DFT results

According to r2SCAN, an O atom (bonded to 2 In and 2 Zn; 3.26 Å from the defect) at interstitial H (charge +1; as a hydroxyl; nearest metals Zn at 2.5 Å, Zn at 2.5 Å, In at 2.7 Å, In at 2.7 Å and In at 2.7 Å) in amorphous In-Ga-Zn oxide (In:Ga:Zn = 1:1:2) (remark: such values missed their lab check; a learned potential made the glass; includes a lasting rearrangement of the glass) has a ¹⁷O quadrupole coupling constant (C_Q) of -2.63 MHz and an asymmetry η_Q of the quadrupole coupling tensor of 0.88.